1. tetragonal Mg3Sc4Cu(110) surface [No. 123], thickness t = 11.5 Å: DFT-HSE06 electronic density of states near the Fermi level (within about 0.2 eV) 0.815 states/eV per atom
2. rhombohedral Sc4Zn3Al(11-20) surface [No. 166], thickness t = 4.7 Å: DFT-r2SCAN electronic density of states near the Fermi level (within about 0.2 eV) 1.236 states/eV per atom
3. orthorhombic niobium subcarbide(010) surface [No. 62], thickness t = 6.1 Å: r2SCAN+SOC electronic density of states near the Fermi level (within about 0.2 eV) 0.735 states/eV per atom
4. orthorhombic Zr2CuGe4(001) surface [No. 63], thickness t = 3.8 Å: DFT-PBEsol electronic density of states near the Fermi level (within about 0.2 eV) 0.648 states/eV per atom
5. trigonal CuZnAs [No. 164]: DFT-PBEsol electronic density of states near the Fermi level (within about 0.2 eV) 0.269 states/eV per atom
6. monoclinic Ag2Pd3Sn(010) surface [No. 12], thickness t = 6.2 Å: DFT-PBEsol electronic density of states near the Fermi level (within about 0.2 eV) 0.438 states/eV per atom
7. tetragonal IrPt4Pd3(100) surface [No. 139], thickness t = 3.9 Å: DFT-HSE06 (remark: doubtful) electronic density of states near the Fermi level (within about 0.2 eV) 0.983 states/eV per atom
8. cubic CaCuBi [No. 216]: SOGGA electronic density of states near the Fermi level (within about 0.2 eV) 0.079 states/eV per atom
9. orthorhombic In2GaTe2Se [No. 44]: DFT-r2SCAN electronic density of states near the Fermi level (within about 0.2 eV) 0.394 states/eV per atom
10. Mg4Ga2N [I41/amd], (110) surface, 4.5 Å film: HSE12 (remark: doubtful) electronic density of states near the Fermi level (within about 0.2 eV) 0.115 states/eV per atom
11. Sc3PTe [P21/m]: DFT (LDA) electronic density of states near the Fermi level (within about 0.2 eV) 0.896 states/eV per atom
12. Mg3PdIn, (001) film, ≈9-Å-thick layer with the outermost In substituted by Al, indices in the ordered crystal's lattice basis: DFT-HSE06 (remark: doubtful) electronic density of states near the Fermi level (within about 0.2 eV) 0.417 states/eV per atom